DFT results

Calculations on B3N2P (space group I-4m2) with GFN1-xTB (tight binding) yield an electron effective mass of 1.35 m0.
With r2SCAN, we obtain for NaAlSnTe3Se (space group P1) an electron effective mass of 0.57 m0.
With optPBE-vdW, we obtain for Mo3S5Se (space group P3m1) an electron effective mass of 0.69 m0.
Calculations on YIrH6 (space group R-3m) with rVV10 (remark: doubtful) yield an electron effective mass of 0.69 m0.
With vdW-DF-cx+U, we obtain for Sc2ZnO4 (space group R3m) an electron effective mass of 0.81 m0.
Calculations on Rb2VCl3F (space group Immm) with mBEEF (remark: not the ground state; doubtful) yield an electron effective mass of 1.05 m0.
Calculations on Li4SrN2 (space group I41/amd) with PBEsol yield an electron effective mass of 0.27 m0.
With PBEsol, we obtain for Au2GeSSe2 (space group Cmc21) an electron effective mass of 0.39 m0.
With r2SCAN+rVV10, we obtain for AlB3P3As (space group Pm) an electron effective mass of 0.35 m0.
Calculations on Rb4HCl3 (space group Cmmm) with PBEsol yield an electron effective mass of 0.92 m0.
With WC, we obtain for Si7Ge5P16 (space group P1) (remark: doubtful) an electron effective mass of 0.63 m0.
With vdW-DF-cx, we obtain for Li2ZnBr2Cl2 (space group Cmm2) an electron effective mass of 0.40 m0.
Calculations on CuAgHgGeS4 (space group I-4) with r2SCAN (remark: doubtful: the gap is so narrow that the bands may be inverted) yield an electron effective mass of 0.07 m0.
Calculations on B7N4P3 (space group I-4m2) with r2SCAN (remark: doubtful) yield an electron effective mass of 0.77 m0.
Calculations on Be2GeTiP4 (space group I-4) with PBEsol yield an electron effective mass of 0.44 m0.
Calculations on SrReF6 (space group R-3) with PBEsol (remark: doubtful) yield an electron effective mass of 3.59 m0.
Calculations on NaLi5Br2I4 (space group Cmmm) with r2SCAN yield an electron effective mass of 0.33 m0.
With WC, we obtain for Cs3RbSe2 (space group P-4m2) an electron effective mass of 0.41 m0.
With LDA, we obtain for SrZnB2O5 (space group C2) an electron effective mass of 0.50 m0.
Calculations on Cs2SrCd2S4 (space group C2/m) with r2SCAN yield an electron effective mass of 0.31 m0.
With r2SCAN, we obtain for Ge2BiSbSe5 (space group Cm) (remark: doubtful: the gap is so narrow that the bands may be inverted) an electron effective mass of 0.14 m0.
Calculations on Al2NP (space group Pmn21) with vdW-DF2 yield an electron effective mass of 0.28 m0.
With r2SCAN+rVV10, we obtain for Sn3PbF4Br4 (space group Cm) an electron effective mass of 0.32 m0.
With PBEsol, we obtain for Cs2Y2S3Te (space group P3m1) an electron effective mass of 0.48 m0.
With optPBE-vdW, we obtain for Ag2InAlTe2Se2 (space group P1) an electron effective mass of 0.06 m0.
With PBEsol, we obtain for Mg2Ge2PAs3 (space group C2) an electron effective mass of 0.09 m0.
Calculations on MgGa2Se4 (space group Fd-3m) with SCAN yield an electron effective mass of 0.36 m0.
With r2SCAN+rVV10, we obtain for In2PbF4 (space group I4/mmm) an electron effective mass of 0.29 m0.
With PBEsol, we obtain for ScGaAl3As5 (space group Imm2) (remark: doubtful) an electron effective mass of 1.42 m0.
With LDA, we obtain for Ca2CdZnO4 (space group I-42m) an electron effective mass of 0.30 m0.
With mTASK, we obtain for Na2YBiTe4 (space group P2/m) (remark: doubtful) an electron effective mass of 0.30 m0.
Calculations on MgSnSeO6 (space group P312) with MVS yield an electron effective mass of 0.39 m0.